DFT results

* TiNbN<sub>2</sub> (space group No. 25): PBEsol near-Fermi-level density of states (DOS, window half-width ≈ 0.2 eV) 0.602 states/eV per atom, mean Fermi speed 2.832 10⁵ m/s
* Ag<sub>5</sub>CuGaSn (space group No. 25), uniaxial strain ε = +0.75% along [100]: PBE near-Fermi-level density of states (DOS, window half-width ≈ 0.2 eV) 0.274 states/eV per atom, E<sub>strain</sub> 0.258 meV per atom, tension-positive uniaxial stress 0.623 GPa